[DFT (PBEsol)] BaAg2Sn2 (I4/mmm), -0.75% biaxial strain in the (100) plane (remark: without LO-TO splitting): highest phonon wavenumber at q = 0 (without LO–TO splitting) = 162 cm^-1
[SG4] Ba2Ca4Sr3Mg3 (C2/m): computed Eg = 0.00 eV
[DFT (PBEsol)] ScNi5 (No. 216) (remark: without LO-TO splitting): highest phonon wavenumber at q = 0 (without LO–TO splitting) = 413 cm^-1
[DFT (PBEsol)] Ga2C (No. 164): enthalpy of formation = 0.54 eV per atom
[N12-SX] HgZnSe2 (P-4m2), at 6 GPa: computed lowest direct bandgap = 1.098 eV
[DFT (PBEsol)] TiSi3C4 (No. 115): minimum optical phonon frequency ω_min at the Γ point (imaginary modes negative) = 175.3 cm^-1
[rVV10] tellurium disulfide (No. 166) (remark: without LO-TO splitting): highest phonon wavenumber at q = 0 (without LO–TO splitting) = 271 cm^-1
[DFT (PBEsol)] InSnIBr2 (No. 12): mean atomic volume = 36.5 Å³/atom